Computed values

* a-HfO$_{2}$ (6.7 OH/nm²), reaction Hf(NMe2)4 → HfC8H24N4(H)* (in which the surface's O-H bond parts, with what it took from the surface in brackets; Hf(NMe2)4 = tetrakis(dimethylamido)hafnium) at a full inhibitor layer of p-toluidine (bound by toluidine + OH* → C7H8N* + H2O; 4.2 per nm²), surface cell area 1.19 nm², p = 10 Pa: transition-state theory on rev-vdW-DF2//r2SCAN+rVV10 (remark: not checked against measurements; a higher saddle may lie on the way; a product has no bond to the surface, and might desorb; one patch of a glass that a learned potential made; other bonds change too; with estimated vibrations) log10 of the reverse rate constant in s⁻¹ at 250 °C -2.3
* methylated amorphous SiO2 (a model of SiOCH), with 2.8 Si-CH3 and 1.4 OH per nm², reaction Si(NCO)4 → SiC4N4O4(CH3)* (in which the surface's Si-C bond parts, with what it took from the surface in brackets), 1.45 nm² cell, gas at 10 Pa: transition-state theory on optB88-vdW//r2SCAN+rVV10 (remark: r2SCAN+rVV10 missed its lab check on sticking probabilities; one patch of a glass that a learned potential made; the slab may have a lower form; with estimated vibrations) lg(r$_{net}$ / s⁻¹) per site, competing pathways excluded, T = 150 °C -23.7, lg(r$_{net}$ / s⁻¹) per site, competing pathways excluded, T = 250 °C -19.7, lg(r$_{net}$ / s⁻¹) per site, competing pathways excluded, T = 350 °C -17.0, lg(r$_{net}$ / s⁻¹) per site, competing pathways excluded, T = 450 °C -15.0
* O-terminated TiN(111) with 1 ML O on the sites of the next N layer and H on 1/3 of the O atoms, reaction O-H* + HfCl4 → O-HfCl3* + HCl at a full inhibitor layer of 3-hexyne (bound by hexyne + H* → C6H11*; 3.1 per nm²), surface cell area 1.62 nm², p = 10 Pa: transition-state theory on rev-vdW-DF2//r2SCAN+rVV10 (remark: not checked against measurements; from a constrained structure, not a true saddle; the separated products may be too high; the true top may be higher; with estimated vibrations) lg(r$_{net}$ / s⁻¹) per site, competing pathways excluded, T = 150 °C -17.8, lg(r$_{net}$ / s⁻¹) per site, competing pathways excluded, T = 250 °C -14.7, lg(r$_{net}$ / s⁻¹) per site, competing pathways excluded, T = 350 °C -12.6
* clean W(110) surface, reaction AlEt3 → C6H14Al* + H* (by C-H scission; AlEt3 = triethylaluminium) at a full inhibitor layer of aniline (bound by aniline → C6H6N* + ½ H2; 2.7 per nm²), 1.48 nm² periodic slab model: optB88-vdW//r2SCAN+rVV10 (remark: not checked against measurements; the inhibitors move aside, over an unknown barrier) ΔE$_{rxn}$ (separated reactants → adsorbed products) -0.76 eV